We ran r2SCAN on trigonal indium scandium nitride (InScN2) [P3m1, #156] and found that its energy difference ΔE with respect to the P-3m1 arrangement having 50% dissimilar-atom pairs is 3.054 meV per atom.